Simulation summary

Ti$_{2}$Zr$_{2}$MoC$_{5}$ in R3m, No. 160, neutral antisite titanium on the zirconium sublattice (site 1 of 2), 40-atom host supercell | r²SCAN+D3(BJ) | density of states within about 0.4 eV of the Fermi level 0.233 states/eV per atom
Ta$_{2}$NbSi$_{3}$C$_{6}$ in P3m1, No. 156, germanium at the carbon position (site 6 of 6), on 1 of 24 sublattice sites | GGA-PBEsol | density of states within about 0.4 eV of the Fermi level 0.228 states/eV per atom
Ba2Sr2Pd in P4/mmm, neutral N interstitial, 30-atom cell | BEEF-vdW | density of states within about 0.4 eV of the Fermi level 0.814 states/eV per atom
4H(a)-tantalum diselenide | LDA | density of states within about 0.4 eV of the Fermi level 0.674 states/eV per atom
Hf4InGeN2 in P-6m2 | GGA-PBEsol | density of states within about 0.4 eV of the Fermi level 0.378 states/eV per atom
Cu2Au2InSb in Imm2 | LDA | density of states within about 0.4 eV of the Fermi level 0.290 states/eV per atom
VWMo2Si8 in Cmm2 | r²SCAN | density of states within about 0.4 eV of the Fermi level 0.252 states/eV per atom
TaMoS3Te in Pm, neutral Ta vacancy (4-fold site), 24-atom cell | rVV10 | density of states within about 0.4 eV of the Fermi level 0.273 states/eV per atom